First-principles data

- gas-phase reaction Ti(CH3)2Cp2 → Ti(CH3)2Cp + Cp: r2SCAN+rVV10//PBE0-D3(BJ) (remark: not checked against measurements) reaction enthalpy ΔrH at T = 298 K 327.5 kJ/mol
- gas-phase ligand exchange ScCp2Cl + AlH3 → ScHCp2 + AlH2Cl: ωB97M-V//ωB97X-D3(BJ) (remark: not checked against measurements) enthalpy change of the reaction at 298 K 50.0 kJ/mol, Gibbs free energy of the products relative to the reactants at 100 °C and 1 bar 45.5 kJ/mol, Gibbs free energy of the products relative to the reactants at 200 °C and 1 bar 44.1 kJ/mol, Gibbs free energy of the products relative to the reactants at 300 °C and 1 bar 42.6 kJ/mol, Gibbs free energy of the products relative to the reactants at 400 °C and 1 bar 41.1 kJ/mol
- gas-phase reaction SiH3N(C(CH3)(NCH(CH3)2))(CH(CH3)2) → SiH3N(C(CH3)(NCH(CH3)2))(CHCH3) + CH3: ωB97M-V//PBE0-D3(BJ) (remark: not checked against measurements) reaction enthalpy ΔrH at T = 298 K 318.1 kJ/mol
- gas-phase reaction Ir(EtCp)(cod) + H2 → IrH(cod) + EtCpH, cod: 1,5-cyclooctadiene: CCSD(T)//PBE0-D3(BJ) (remark: not checked against measurements) reaction enthalpy ΔHr at T = 298 K 247.5 kJ/mol
- gas-phase reaction Li(OEt) → Li(OH) + C2H4: ωB97M(2)//PBE0-D3(BJ) (remark: not checked against measurements) reaction enthalpy ΔHr at T = 298 K 58.3 kJ/mol
- gas-phase reaction Ge(OMe)4 → GeH(OMe)3 + HCHO: PBE0-D3(BJ) (remark: not checked against measurements) reaction enthalpy ΔHr at T = 298 K 133.5 kJ/mol, reaction entropy ΔSr (298 K, 1 bar) 167 J/(mol K)
- abstraction SiBr4(g) + SiCl3(g) → SiBr3(g) + SiBrCl3(g): CCSD(T)//ωB97X-D3(BJ) enthalpy change of the reaction at 298 K -14.3 kJ/mol
- the gas-phase ligand exchange NbI5 + SiH2Cl2 → NbClI4 + SiH2ClI: r2SCAN-D4//ωB97X-D3(BJ) (remark: not checked against measurements) enthalpy change of the reaction at 298 K 4.0 kJ/mol
- gas-phase reaction Sc(NHMe)3 → ScH(NHMe)2 + HN=CH2: CCSD(T)//PBE0-D3(BJ) (remark: not checked against measurements) reaction enthalpy ΔHr at T = 298 K 210.2 kJ/mol
- the gas-phase reaction IrO2 → Ir + O2: optB88-vdW//PBE0-D3(BJ) (remark: not checked against measurements; spin-orbit coupling is treated only roughly) reaction enthalpy ΔrH at T = 298 K 532.3 kJ/mol
- gas-phase reaction SiI3OCH3 → SiIOCH3 + I2: ωB97M-V//PBE0-D3(BJ) (remark: not checked against measurements) reaction enthalpy ΔrH at T = 298 K 266.8 kJ/mol
- gas-phase reaction SiF4 → SiF3 + F: rev-vdW-DF2//PBE0-D3(BJ) reaction enthalpy ΔrH at T = 298 K 673.9 kJ/mol
- gas-phase reaction Ir(MeCp)(CO)2 + NH3 → Ir(NH2)(CO)2 + MeCpH: r2SCAN-D4//PBE0-D3(BJ) (remark: not checked against measurements) reaction enthalpy ΔHr at T = 298 K 139.1 kJ/mol
- gas-phase reaction Nb(NtBu)(NEt2)3 → Nb(NtBu)(NHEt)(NEt2)2 + C2H4: ωB97M-V//PBE0-D3(BJ) (remark: not checked against measurements) reaction enthalpy ΔHr at T = 298 K 79.3 kJ/mol, Gibbs free energy of reaction at 298 K and 1 bar 27 kJ/mol, Gibbs free energy of reaction at 500 K and 1 bar -9 kJ/mol, Gibbs free energy of reaction at 700 K and 1 bar -45 kJ/mol
- gas-phase reaction Sc(Me-amd)3 → Sc(Me-amd)2 + Me-amd, Me-amd: N,N'-dimethylacetamidinate: ωB97M(2)//PBE0-D3(BJ) (remark: not checked against measurements) reaction enthalpy ΔrH at T = 298 K 465.4 kJ/mol
- addition reaction OsO4 + SiH4 → OsO3(SiH3)(OH) in the gas phase: ωB97M-V//ωB97X-D3(BJ) (remark: not checked against measurements; a species has a lower, rearranged form) enthalpy change of the reaction at 298 K 7.2 kJ/mol, Gibbs free energy of the products relative to the reactants at 100 °C and 1 bar 52.6 kJ/mol, Gibbs free energy of the products relative to the reactants at 200 °C and 1 bar 64.9 kJ/mol, Gibbs free energy of the products relative to the reactants at 300 °C and 1 bar 76.9 kJ/mol, Gibbs free energy of the products relative to the reactants at 400 °C and 1 bar 88.7 kJ/mol
- gas-phase reaction Al(CH3CH2CH2CH2)(CH3)2 → AlH(CH3)2 + CH3CH2CHCH2: rev-vdW-DF2//PBE0-D3(BJ) (remark: the same calculation in ωB97M-V missed its lab check) reaction enthalpy ΔrH at T = 298 K 106.2 kJ/mol
- the gas-phase protolysis WCl5 + HCOOH → W(HCOO)Cl4 + HCl: ωB97M-V//ωB97X-D3(BJ) (remark: this method missed its lab check on transition metals' reaction enthalpies; strong spin-orbit coupling is left out) enthalpy change of the reaction at 298 K -27.4 kJ/mol, Gibbs free energy of the products relative to the reactants at 100 °C and 1 bar -16.0 kJ/mol, Gibbs free energy of the products relative to the reactants at 200 °C and 1 bar -13.4 kJ/mol, Gibbs free energy of the products relative to the reactants at 300 °C and 1 bar -11.0 kJ/mol, Gibbs free energy of the products relative to the reactants at 400 °C and 1 bar -8.8 kJ/mol
- gas-phase reaction AlH2F → AlF + H2: optB88-vdW//PBE0-D3(BJ) (remark: not checked against measurements) reaction enthalpy ΔrH at T = 298 K 47.2 kJ/mol
- oxidative addition reaction PtCl2(CO) + CH4 → PtH(CH3)Cl2(CO) in the gas phase: ωB97M-V//ωB97X-D3(BJ) (remark: this method missed its lab check on transition metals' reaction enthalpies; a species has a lower, rearranged form) enthalpy change of the reaction at 298 K 33.1 kJ/mol, Gibbs free energy of the products relative to the reactants at 100 °C and 1 bar 81.5 kJ/mol, Gibbs free energy of the products relative to the reactants at 200 °C and 1 bar 94.3 kJ/mol, Gibbs free energy of the products relative to the reactants at 300 °C and 1 bar 106.7 kJ/mol, Gibbs free energy of the products relative to the reactants at 400 °C and 1 bar 118.8 kJ/mol
- gas-phase reaction Al(iPr-amd)I2 → Al(CH3)I2 + CH3CH(CH3)NCNCH(CH3)CH3, iPr-amd: N,N'-diisopropylacetamidinate: PBE0-D3(BJ) (remark: not checked against measurements) reaction enthalpy ΔrH at T = 298 K 291.0 kJ/mol, reaction entropy ΔS at T = 298 K and p = 1 bar 219 J/(mol K)
- gas-phase reaction SeH(NCO) → Se + HNCO: ωB97M-V//PBE0-D3(BJ) (remark: not checked against measurements) reaction enthalpy ΔHr at T = 298 K 89.7 kJ/mol, Gibbs free energy of reaction at 298 K and 1 bar 57 kJ/mol, Gibbs free energy of reaction at 500 K and 1 bar 34 kJ/mol, Gibbs free energy of reaction at 700 K and 1 bar 11 kJ/mol
- the gas-phase reaction ScCp3 + H2O → ScCp2(OH) + CpH: ωB97M(2)//PBE0-D3(BJ) (remark: not checked against measurements) reaction enthalpy ΔHr at T = 298 K -30.8 kJ/mol
- gas-phase reaction Pb(OMe)4 → PbH(OMe)3 + HCHO: PBE0-D3(BJ) (remark: not checked against measurements) reaction enthalpy ΔHr at T = 298 K 60.3 kJ/mol, reaction entropy ΔSr (298 K, 1 bar) 141 J/(mol K)
- gas-phase reaction Al(CH3CH(CH3)O)I2 → AlI2 + CH3CH(CH3)O: r2SCAN-D4//PBE0-D3(BJ) (remark: not checked against measurements) reaction enthalpy ΔrH at T = 298 K 431.9 kJ/mol
- the gas-phase reaction Al(C2H5)2(EtCp) → Al(cyclo[C(CH2CH2)CHCHCHCH])(C2H5) + C2H6: optB88-vdW//PBE0-D3(BJ) (remark: not checked against measurements) reaction enthalpy ΔrH at T = 298 K 50.9 kJ/mol
- gas-phase oxygen transfer Ir(acac)(CO) + N2O → IrO(acac)(CO) + N2, acac: acetylacetonate: r2SCAN-D4//ωB97X-D3(BJ) (remark: the same calculation in ωB97M-V missed its lab check on transition metals' reaction enthalpies; strong spin-orbit coupling is left out) enthalpy change of the reaction at 298 K -218.0 kJ/mol
- reaction of Al(CH3)2Cl with N2H4 to form Al(NH2NH)(CH3)Cl and CH4 in the gas phase: ωB97M-V//ωB97X-D3(BJ) enthalpy change of the reaction at 298 K -103.1 kJ/mol, Gibbs free energy of the products relative to the reactants at 100 °C and 1 bar -90.2 kJ/mol, Gibbs free energy of the products relative to the reactants at 200 °C and 1 bar -87.3 kJ/mol, Gibbs free energy of the products relative to the reactants at 300 °C and 1 bar -84.4 kJ/mol, Gibbs free energy of the products relative to the reactants at 400 °C and 1 bar -81.5 kJ/mol
- gas-phase reaction Zr(OEt)4 + H2S → Zr(OEt)3(SH) + EtOH: ωB97M-V//PBE0-D3(BJ) (remark: not checked against measurements) reaction enthalpy ΔHr at T = 298 K 37.8 kJ/mol, Gibbs free energy of reaction at 298 K and 1 bar 28 kJ/mol, Gibbs free energy of reaction at 500 K and 1 bar 19 kJ/mol, Gibbs free energy of reaction at 700 K and 1 bar 10 kJ/mol
- oxidative addition reaction Pt(CH3)2 + HCl → PtH(CH3)2Cl in the gas phase: PBE0-D3(BJ)//ωB97X-D3(BJ) (remark: the same calculation in ωB97M-V missed its lab check on transition metals' reaction enthalpies) enthalpy change of the reaction at 298 K -96.8 kJ/mol
- gas-phase reaction Ni(EtCp)2 → Ni(EtCp) + EtCp: optB88-vdW//PBE0-D3(BJ) (remark: not checked against measurements) reaction enthalpy ΔrH at T = 298 K 343.0 kJ/mol
- the gas-phase silylation RhH(CO)4 + SiH4 → Rh(SiH3)(CO)4 + H2: r2SCAN-D4//ωB97X-D3(BJ) (remark: not checked against measurements) enthalpy change of the reaction at 298 K -35.0 kJ/mol